Relaxed structures from a DFT study of a single Co adatom on Pt(111) with a quarter monolayer of C

They can include metastable forms and reference structures, such as a clean host or a free molecule. Learned potentials proposed many of the starting structures, and made any amorphous part.

A clean slab (C4Pt64), relaxed in r2SCAN+rVV10 with the first 32 atoms held:
68
Lattice="11.1036 0 0 5.5518 9.616 0 0 0 23.6" pbc="T T F"
Pt 1.388 0.801 2
Pt 4.164 0.801 2
Pt 6.94 0.801 2
Pt 9.716 0.801 2
Pt 2.776 3.205 2
Pt 5.552 3.205 2
Pt 8.328 3.205 2
Pt 11.104 3.205 2
Pt 4.164 5.609 2
Pt 6.94 5.609 2
Pt 9.716 5.609 2
Pt 12.492 5.609 2
Pt 5.552 8.013 2
Pt 8.328 8.013 2
Pt 11.104 8.013 2
Pt 13.88 8.013 2
Pt 2.776 1.603 4.266
Pt 5.552 1.603 4.266
Pt 8.328 1.603 4.266
Pt 11.104 1.603 4.266
Pt 4.164 4.007 4.266
Pt 6.94 4.007 4.266
Pt 9.716 4.007 4.266
Pt 12.492 4.007 4.266
Pt 5.552 6.411 4.266
Pt 8.328 6.411 4.266
Pt 11.104 6.411 4.266
Pt 13.879 6.411 4.266
Pt 6.94 8.815 4.266
Pt 9.716 8.815 4.266
Pt 12.492 8.815 4.266
Pt 15.267 8.815 4.266
Pt 2.776 0.009 6.512
Pt 8.328 0.009 6.512
Pt 1.395 2.4 6.512
Pt 4.156 2.4 6.512
Pt 6.947 2.4 6.512
Pt 9.708 2.4 6.512
Pt 5.552 4.817 6.512
Pt 11.104 4.817 6.512
Pt 4.171 7.208 6.512
Pt 6.932 7.208 6.512
Pt 9.723 7.208 6.512
Pt 12.484 7.208 6.512
Pt 0 0 6.608
Pt 5.552 0 6.608
Pt 2.776 4.808 6.608
Pt 8.328 4.808 6.608
Pt 5.552 3.205 8.725
Pt 11.104 3.205 8.725
Pt 8.328 8.013 8.725
Pt 13.88 8.013 8.725
Pt 1.334 0.77 8.933
Pt 4.218 0.77 8.933
Pt 6.886 0.77 8.933
Pt 9.769 0.77 8.933
Pt 2.776 3.267 8.933
Pt 8.328 3.267 8.933
Pt 4.11 5.578 8.933
Pt 6.994 5.578 8.933
Pt 9.662 5.578 8.933
Pt 12.545 5.578 8.933
Pt 5.552 8.075 8.933
Pt 11.104 8.075 8.933
C 2.776 1.603 9.845
C 8.328 1.603 9.845
C 5.552 6.411 9.845
C 11.104 6.411 9.845

A clean slab (C4Pt64), relaxed in PBEsol with the first 32 atoms held:
68
Lattice="11.0829 0 0 5.5415 9.5981 0 0 0 23.5561" pbc="T T F"
Pt 1.385 0.8 1.996
Pt 4.156 0.8 1.996
Pt 6.927 0.8 1.996
Pt 9.698 0.8 1.996
Pt 2.771 3.199 1.996
Pt 5.542 3.199 1.996
Pt 8.312 3.199 1.996
Pt 11.083 3.199 1.996
Pt 4.156 5.599 1.996
Pt 6.927 5.599 1.996
Pt 9.697 5.599 1.996
Pt 12.468 5.599 1.996
Pt 5.542 7.998 1.996
Pt 8.312 7.998 1.996
Pt 11.083 7.998 1.996
Pt 13.854 7.998 1.996
Pt 2.771 1.6 4.259
Pt 5.542 1.6 4.259
Pt 8.312 1.6 4.259
Pt 11.083 1.6 4.259
Pt 4.156 3.999 4.259
Pt 6.927 3.999 4.259
Pt 9.698 3.999 4.259
Pt 12.468 3.999 4.259
Pt 5.542 6.399 4.259
Pt 8.312 6.399 4.259
Pt 11.083 6.399 4.259
Pt 13.854 6.399 4.259
Pt 6.927 8.798 4.259
Pt 9.697 8.798 4.259
Pt 12.468 8.798 4.259
Pt 15.239 8.798 4.259
Pt 2.771 0.008 6.499
Pt 8.312 0.008 6.499
Pt 1.392 2.396 6.499
Pt 4.149 2.396 6.499
Pt 6.934 2.396 6.499
Pt 9.691 2.396 6.499
Pt 5.542 4.807 6.499
Pt 11.083 4.807 6.499
Pt 4.163 7.195 6.499
Pt 6.92 7.195 6.499
Pt 9.704 7.195 6.499
Pt 12.461 7.195 6.499
Pt 0 0 6.583
Pt 5.542 0 6.583
Pt 2.771 4.799 6.583
Pt 8.312 4.799 6.583
Pt 5.542 3.199 8.707
Pt 11.083 3.199 8.707
Pt 8.312 7.998 8.707
Pt 13.854 7.998 8.707
Pt 1.333 0.77 8.901
Pt 4.208 0.77 8.901
Pt 6.875 0.77 8.901
Pt 9.749 0.77 8.901
Pt 2.771 3.259 8.901
Pt 8.312 3.259 8.901
Pt 4.104 5.569 8.901
Pt 6.979 5.569 8.901
Pt 9.646 5.569 8.901
Pt 12.52 5.569 8.901
Pt 5.542 8.058 8.901
Pt 11.083 8.058 8.901
C 2.771 1.6 9.828
C 8.312 1.6 9.828
C 5.542 6.399 9.828
C 11.083 6.399 9.828

A clean slab (C4Pt64), relaxed in RPBE with the first 32 atoms held:
68
Lattice="11.2939 0 0 5.6469 9.7808 0 0 0 24.0045" pbc="T T F"
Pt 1.412 0.815 2.034
Pt 4.235 0.815 2.034
Pt 7.059 0.815 2.034
Pt 9.882 0.815 2.034
Pt 2.824 3.26 2.034
Pt 5.647 3.26 2.034
Pt 8.47 3.26 2.034
Pt 11.294 3.26 2.034
Pt 4.235 5.705 2.034
Pt 7.059 5.705 2.034
Pt 9.882 5.705 2.034
Pt 12.706 5.705 2.034
Pt 5.647 8.151 2.034
Pt 8.47 8.151 2.034
Pt 11.294 8.151 2.034
Pt 14.117 8.151 2.034
Pt 2.824 1.63 4.34
Pt 5.647 1.63 4.34
Pt 8.47 1.63 4.34
Pt 11.294 1.63 4.34
Pt 4.235 4.075 4.34
Pt 7.059 4.075 4.34
Pt 9.882 4.075 4.34
Pt 12.706 4.075 4.34
Pt 5.647 6.521 4.34
Pt 8.47 6.521 4.34
Pt 11.294 6.521 4.34
Pt 14.117 6.521 4.34
Pt 7.059 8.966 4.34
Pt 9.882 8.966 4.34
Pt 12.706 8.966 4.34
Pt 15.529 8.966 4.34
Pt 2.824 0.009 6.62
Pt 8.47 0.009 6.62
Pt 1.42 2.441 6.62
Pt 4.227 2.441 6.62
Pt 7.067 2.441 6.62
Pt 9.874 2.441 6.62
Pt 5.647 4.899 6.62
Pt 11.294 4.899 6.62
Pt 4.243 7.331 6.62
Pt 7.051 7.331 6.62
Pt 9.89 7.331 6.62
Pt 12.698 7.331 6.62
Pt 0 0 6.725
Pt 5.647 0 6.725
Pt 2.824 4.89 6.725
Pt 8.47 4.89 6.725
Pt 5.647 3.26 8.865
Pt 11.294 3.26 8.865
Pt 8.47 8.151 8.865
Pt 14.117 8.151 8.865
Pt 1.358 0.784 9.09
Pt 4.289 0.784 9.09
Pt 7.005 0.784 9.09
Pt 9.936 0.784 9.09
Pt 2.824 3.322 9.09
Pt 8.47 3.322 9.09
Pt 4.182 5.674 9.09
Pt 7.112 5.674 9.09
Pt 9.829 5.674 9.09
Pt 12.759 5.674 9.09
Pt 5.647 8.213 9.09
Pt 11.294 8.213 9.09
C 2.824 1.63 9.985
C 8.47 1.63 9.985
C 5.647 6.521 9.985
C 11.294 6.521 9.985
